Calculated properties

formula	symmetry	case	theory	remark	result	measured
C<sub>12</sub>F<sub>8</sub>N<sub>4</sub>O<sub>2</sub>	C2/m, No. 12	-	HSE06+D3(BJ)	doubtful	hole mass (harmonic mean over directions) 7.774 m_e	-
ordered Mg<sub>0.25</sub>Cd<sub>0.25</sub>Zn<sub>0.5</sub>S	R3m, No. 160	-1.5% biaxial strain in the (0001) plane	DFT-LDA	-	hole mass (harmonic mean over directions) 0.510 m_e	-
Cs2HfBr5I	I4mm	+2% biaxial strain in the (110) plane, other dimensions held	r2SCAN meta-GGA	-	hole mass (harmonic mean over directions) 1.058 m_e; energy relative to the unstrained cell 1.795 meV/atom; mean in-plane stress, positive in tension 0.416 GPa	-
BaTiO3	Amm2	-	DFT-LDA	doubtful	hole mass (harmonic mean over directions) 1.181 m_e	-
ordered W<sub>0.5</sub>Mo<sub>0.5</sub>S<sub>0.5</sub>Se<sub>1.5</sub>	P2<sub>1</sub>/m, No. 11	at 1.5 GPa	r2SCAN+D3(BJ)	-	hole mass (harmonic mean over directions) 0.795 m_e	-
C<sub>10</sub>H<sub>4</sub>N<sub>2</sub>S<sub>2</sub>	P-1, No. 2	-	GLLB-SC	-	hole mass (harmonic mean over directions) 2.017 m_e	-
SeSn	P2<sub>1</sub>/m, No. 11	-1% uniaxial strain along [100]	r2SCAN+rVV10	-	hole mass (harmonic mean over directions) 0.124 m_e; energy relative to the unstrained cell 0.127 meV/atom; uniaxial stress, positive in tension -0.148 GPa	unstrained SeSn (orthorhombic, Pnma): hole mass = 0.15 m_e (density-of-states)
RbLi2InF6	R-3	-	r2SCAN meta-GGA	doubtful	hole mass (harmonic mean over directions) 3.935 m_e	-
BiS<sub>2</sub>	C2/m, No. 12	-1.6% uniaxial strain along [001]	rev-vdW-DF2	-	hole mass (harmonic mean over directions) 0.324 m_e; energy relative to the unstrained cell 0.991 meV/atom; uniaxial stress, positive in tension -0.766 GPa	-
BaN<sub>2</sub>Zr	P4/nmm, No. 129	+3% uniaxial strain along [001]	TASK	-	hole mass (harmonic mean over directions) 0.624 m_e	-
Sr4As2ClBr	P1	-	r2SCAN meta-GGA	-	hole mass (harmonic mean over directions) 0.709 m_e; energy relative to the P2/m order -0.498 meV/atom	-
Cd4ZnS5	R3m	+1.6% biaxial strain in the (0001) plane	DFT (PBEsol)	-	hole mass (harmonic mean over directions) 0.300 m_e; energy relative to the unstrained cell 3.381 meV/atom; mean in-plane stress, positive in tension 1.602 GPa	-